First-principles data

With DFT (PBEsol), we obtain for the (110) surface of Ti₈Nb intermetallic in No. 139 (film thickness 6.1 Å) a surface energy σ of 1.8 J m-2.